According to Boltzmann equation in r2SCAN+rVV10, with Se's mass set to 32.1, HfSe2S (P21/m, No. 11) (temperature: 300, mass of: Se, mass: 32.1) has a wave-like tunneling fraction of the lattice thermal conductivity at room temperature from the Boltzmann transport equation in r2SCAN with the mass of one element altered of 6.00 %, a four-phonon contribution to the total scattering rate of heat-carrying phonons at room temperature with one element's mass modified (BTE, r2SCAN) of 18.0 %, a mean free path above which phonons carry half of the heat at room temperature (Boltzmann transport equation, r²SCAN, altered mass for one element) of 7.9 nm, a κL along a at room temperature (BTE, r2SCAN, one element's mass modified) of 3.21 W m⁻¹ K⁻¹, a κl,b (300 K, BTE, r2SCAN, mass substitution on one element) of 4.94 W m⁻¹ K⁻¹ and a κL along c at room temperature (r2SCAN BTE, mass of one atomic species changed) of 0.36 W m⁻¹ K⁻¹.
At the G₀W₀@r2SCAN, with spin-orbit coupling where it matters, averaged at 300 K, over all directions level, ordered Ge0.25Si0.75C (Pmn21, No. 31) shows a ⟨mh*⟩ (G₀W₀) of 1.03 m_e.
At the HSE06 hybrid DFT level, LiAgCl2 (Fd-3m) shows a computed electronic band gap of 4.12 eV.
At the HSEsol level, Al4MgTe7 (P1, No. 1) shows a computed electronic band gap of 2.02 eV.
According to r2SCAN+rVV10, Sn2CsCl6 (Fm-3m, No. 225) has an elastic shear modulus of 15 GPa and a Young's modulus E of 40 GPa.
According to r2SCAN meta-GGA, LiYMgWN4 (I-4) has an ε∞ (r2SCAN) of 6.04.
At the r2SCAN meta-GGA level, the (1 1 0) surface of IrAlMgS4 (Imma, No. 74) (remark: may be polar) shows a surface energy of 0.77 J/m^2.
According to r2SCAN meta-GGA, W2YSi2C (P4/mmm, No. 123) has a magnetic moment per atom of 0.00 μB/atom.
According to rev-vdW-DF2, ordered PdTe0.25Se0.75 (R3m, No. 160) has a theoretical density of 7.86 g cm⁻³, a decomposition energy ΔEd (compound minus competing phases) of 120 meV/atom and a DOS at EF of 0.59 per eV per atom.
According to PBEsol, with the gap widened to HSE06's, wurtzite AlSb (carriers: electrons) has an electronic dielectric constant with a scissor shift to the HSE06 band gap of 10.4 and a static relative permittivity εr with the bandgap opened to match HSE06 of 11.7.
At the DFT (PBEsol) level, the (1 3 1) surface of GaIn8Ag3 (C2, No. 5) shows a surface energy of 0.65 J/m^2.
According to r2SCAN+rVV10, Cd3Zn2TeSe4 (Imm2) has a formation energy of -0.70 eV/atom.
According to HSE06 hybrid DFT, AuZn2AgO4 (C2/m, No. 12) has a computed minimum vertical gap between the valence and conduction bands of 2.76 eV, a theoretical density of 7.67 g cm⁻³ and a decomposition energy ΔEd (compound minus competing phases) of 63 meV/atom.
According to r2SCAN meta-GGA, Cu2MgGe (I41/amd, No. 141) has a room-temperature resistivity of 11.0 μΩ cm.
According to r2SCAN meta-GGA, GaLaN2 (Pna21, No. 33) has an incompressibility of 126 GPa.
According to r2SCAN meta-GGA, the (11-22) surface of AlGe2Si2As (P3m1, No. 156) (remark: may be polar) has a surface energy of 1.21 J/m^2.
According to strained cells' levels (r2SCAN, without spin-orbit coupling), Li2BaGeSe4 (I-42m) (temperature: 300, bands: hse06, carriers: holes, doping: 19) has a valence-band deformation potential of 1.1 eV.
At the r2SCAN+rVV10 level, TaLiO2 (R-3m, No. 166) shows a difference in reflectivity between polarization directions at a wavelength of 633 nm of 76 points.
At the r2SCAN meta-GGA level, Co2MgO4 (Pnma, No. 62) shows a lattice thermal conductivity along the a axis at room temperature from the Boltzmann transport equation with r2SCAN of 6.77 W m⁻¹ K⁻¹, a phonon thermal conductivity along b at room temperature from r²SCAN Boltzmann transport calculations of 26.25 W m⁻¹ K⁻¹, a lattice contribution to the c-axis thermal conductivity at room temperature from Boltzmann transport theory at the r2SCAN level of 9.59 W m⁻¹ K⁻¹, a Λ50 at room temperature (phonon BTE, r2SCAN) of 24.1 nm, an isotropic average of the lattice thermal conductivity tensor at room temperature without isotopic disorder (phonon Boltzmann equation, r2SCAN meta-GGA) of 14.39 W m⁻¹ K⁻¹ and a four-phonon scattering rate of heat-carrying phonons normalized to their total rate at room temperature (Boltzmann equation, r2SCAN functional) of 8.9 %.
According to r2SCAN meta-GGA, Zn2KSb2 (I4/mmm, No. 139) has a formation energy of -0.33 eV/atom.
According to r2SCAN, harmonic, NaLi4F5 (C2/m) has a r2SCAN wavenumber of the lowest Γ-point optical phonon (negative when imaginary) of 133 1/cm, a highest zone-centre mode frequency from r²SCAN, neglecting LO–TO splitting of 531 1/cm, a lowest r2SCAN phonon frequency at zone-boundary points q = G/2 (negative if imaginary) of 85 1/cm, a frequency of the most unstable phonon mode from r2SCAN (negative, or 0 if all modes are stable) of 0 1/cm, an ω_max (r2SCAN) of 621 1/cm and a mode-averaged phonon frequency ω_avg from the r2SCAN meta-GGA of 303 1/cm.
At the r2SCAN+U level, MnAgF6 (P-1, No. 2) shows an incompressibility of 34 GPa.
According to HSE06 hybrid DFT, TiSb2O5 (P21/m) has a static relative permittivity of 19.4.
According to r2SCAN+U, V2Si3O9 (P321, No. 150) has a formation energy of -2.88 eV/atom.